First-principles data

Q: What does DFT (PBEsol) give for Al2 Ba1 Rh1 (R-3m, No. 166)?
A: The near-Fermi-level density of states (DOS, window half-width ≈ 0.2 eV) is 0.758 states/eV per atom, the mean Fermi velocity ⟨v_F⟩ is 4.950 10⁵ m/s, the Hill shear modulus is 30.87 GPa, the Young's modulus E in the Hill approximation is 79.17 GPa, the elastic constant C11 is 143.1 GPa and the elastic constant C12 is 42.73 GPa.

Q: What does r2SCAN+D3(BJ) give for Hf1 Se2 Te2 Zr1 (P-3m1, No. 164) (-0.5% biaxial strain parallel to (0001))?
A: The near-Fermi-level density of states (DOS, window half-width ≈ 0.2 eV) is 0.209 states/eV per atom, the strain-induced change in total energy is 0.490 meV/atom and the average in-plane stress (tensile positive) is -0.599 GPa.

Task: estimate the r2SCAN meta-GGA result for NiCuAs (F-43m).
Answer: near-Fermi-level density of states (DOS, window half-width ≈ 0.2 eV) 0.539 states/eV per atom, mean Fermi velocity ⟨v_F⟩ 6.935 10⁵ m/s, unscreened plasma energy averaged over polarisation directions 7.052 eV and orientationally averaged ρλ figure of merit 6.995 10⁻¹⁶ Ω m²

Task: estimate the HSE06 hybrid DFT result for TiNbVW (F-43m) (at 1.5 GPa).
Answer: near-Fermi-level density of states (DOS, window half-width ≈ 0.2 eV) 1.282 states/eV per atom and mean Fermi velocity ⟨v_F⟩ 4.653 10⁵ m/s

Task: estimate the optPBE-vdW result for Ga1 Ge1 Sb1 (R-3m, No. 166).
Answer: near-Fermi-level density of states (DOS, window half-width ≈ 0.2 eV) 0.118 states/eV per atom

Q: What does HISS give for Pt1 Ru2 (P-62m, No. 189)?
A: The near-Fermi-level density of states (DOS, window half-width ≈ 0.2 eV) is 0.942 states/eV per atom.

Task: estimate the SOGGA result for Hf1 Si1 Ta1 (P4/nmm, No. 129).
Answer: near-Fermi-level density of states (DOS, window half-width ≈ 0.2 eV) 0.407 states/eV per atom

Q: What does DFT-LDA give for Ta3Mn2 (R-3m)?
A: The near-Fermi-level density of states (DOS, window half-width ≈ 0.2 eV) is 0.621 states/eV per atom.

Q: What does HSE06 hybrid DFT give for Ba (Im-3m, No. 229) (+1.5% biaxial strain parallel to (001))?
A: The near-Fermi-level density of states (DOS, window half-width ≈ 0.2 eV) is 1.114 states/eV per atom, the mean Fermi velocity ⟨v_F⟩ is 4.055 10⁵ m/s, the strain-induced change in total energy is 1.010 meV/atom and the average in-plane stress (tensile positive) is 0.153 GPa.

Q: What does HSE12s give for B20 CrSi?
A: The near-Fermi-level density of states (DOS, window half-width ≈ 0.2 eV) is 0.479 states/eV per atom.

Q: What does HSE06 hybrid DFT give for C1 Ge2 Pb2 Sn1 (I-4m2, No. 119) (sheared by +5.4% between the [001] and [110] axes)?
A: The near-Fermi-level density of states (DOS, window half-width ≈ 0.2 eV) is 0.179 states/eV per atom, the strain-induced change in total energy is 8.994 meV/atom and the shear stress is 2.070 GPa.

Task: estimate the PBEsol+SOC result for As1 Hf1 P1 Zr1 (R3m, No. 160).
Answer: near-Fermi-level density of states (DOS, window half-width ≈ 0.2 eV) 0.160 states/eV per atom and mean Fermi velocity ⟨v_F⟩ 3.454 10⁵ m/s